Simulation summary

At the HSE level, an O interstitial in Sr4Ta2O9 [P63/m] (remark: further charges may be stable) shows a (0/2-) charge transition level above the VBM of 2.67 eV and a (0/2-) charge transition level below the CBM of 3.22 eV. According to r²SCAN+rVV10 with HSE06 band edges, Ag vacancy in AgAuTeSe3 [P21/m] (in the growth that favours it most) has a defect formation energy at the valence band maximum (q = 0) of 0.66 eV and a defect formation energy at the valence band maximum (q = -1) of 0.68 eV. At the r²SCAN with HSE06 band edges level, substitutional In on the Zn site in CuZn2AlS4 [I-42m] (in the growth regime where the defect forms most readily) shows a defect formation energy at the valence band maximum (q = +1) of -0.95 eV and a defect formation energy at the valence band maximum (q = -1) of 4.23 eV. According to r²SCAN, the (100) face of Li2AgSn [F-43m] (terminated by LiSn over LiAg) has a work function of 4.01 eV.